Simulation summary

r2SCAN+rVV10 run on a 5-atom Co cluster on Si(111), with one CH3 on each top Si atom (remark: this method missed its lab check; reactions weren't searched for, so a lower one may exist) finished: energy of a form that breaks surface bonds, relative to the lowest intact form = -2.57 eV
optB88-vdW//rev-vdW-DF2 run on reaction Ru(cymene)(tmm)* + O* → Ru(cyclo[C(C(CH3)2)CHCHC(CH3)CHCH])(tmm)* + OH* on Ru(0001), cymene: p-cymene, tmm: trimethylenemethane (remark: this method puts whole depositions too far uphill) finished: reaction energy (each species adsorbed separately) = -2.20 eV